Ti3AlC(110) [Pm-3m]/CaSnO3(010) [Pnma] interface by r²SCAN+rVV10 (remark: this method failed a lab check: work of separation) → work of separation 4.55 J/m2
Zr3Si(110) [P42/n]/LaAlO3(10-14) [R-3c] interface by r²SCAN+rVV10 (remark: this method failed a lab check: work of separation) → work of separation 2.36 J/m2
Cu(001)/IrO2(100) interface by r²SCAN+rVV10 → work of separation 2.63 J/m2, work of adhesion (lesser of the work of separation and twice the metal surface energy) 2.63 J/m2, wetting angle θ 72 °, metal–substrate distance 1.50 angstrom
MoTe2(001) [P21/m]/Ti2O(01-11) [P-3m1] interface by r²SCAN+rVV10 → work of separation 1.26 J/m2, minimum interfacial distance 2.65 angstrom, Φ(MoTe2) − Φ(Ti2O) 1.19 eV
I4/mmm Ca4As2O(001) on P63/mmc MoTe2(0001) by r²SCAN+rVV10 → work of separation 0.46 J/m2, minimum interfacial distance 3.39 angstrom, interfacial dipole -0.64 eV
R-3m KNdS2(0001) on P-3m1 Ge2Sb2Te5(0001) by r²SCAN+rVV10 → work of separation 0.23 J/m2, minimum interfacial distance 3.65 angstrom, interfacial dipole -1.58 eV
Ir(111)/MoO3(100) interface by r²SCAN+rVV10 (remark: this method failed a lab check: a work of adhesion's change between two substrates) → work of separation 0.84 J/m2, work of adhesion (lesser of the work of separation and twice the metal surface energy) 0.84 J/m2, wetting angle θ 135 °
TiTc(111) [Pm-3m]/Au(111) [Fm-3m] interface by r²SCAN+rVV10 → work of separation 3.58 J/m2, minimum interfacial distance 2.62 angstrom, Φ(TiTc) − Φ(Au) -1.41 eV